Computed values

We ran HSE on TiPd2 (space group Immm) and found that its calculated band-gap energy is 0.00 eV.